First-principles data

freestanding (112)-oriented tetragonal HfO2 (P42/nmc) thin film with a thickness of 8 cation layers, indexed on a 3.6 × 3.6 × 5.2 Å cell, with 3 HCl taken up on each face per 36 Å² cell; PBEsol on r²SCAN+rVV10 geometries (remark: not checked against measurements); bulk energy difference ΔE, parent phase minus monoclinic (P21/c) phase 134.8 meV per cation
vacuum-separated Hf0.5Zr0.5O2 (001) slab containing 6 cation planes and constructed from the non-centrosymmetric orthorhombic structure (space group Pca2_1), polar axis c, Hf and Zr in alternate planes, with 1 HF taken up on each face per 26 Å² cell, faces named by its polarization as cut; one-shot HSE06 on r²SCAN+rVV10 orbitals and geometries (remark: not checked against measurements); bulk energy difference ΔE, parent phase minus monoclinic (P21/c) phase 66.7 meV per cation
vacuum-separated ZrO2 (010) slab containing 4 cation planes and constructed from the non-centrosymmetric orthorhombic structure (space group Pca2_1), polar axis c, with 2 × (O replaced by 2 F) on each face per 27 Å² cell; LDA on r²SCAN+rVV10 geometries (remark: not checked against measurements); bulk energy difference ΔE, parent phase minus monoclinic (P21/c) phase 40.1 meV per cation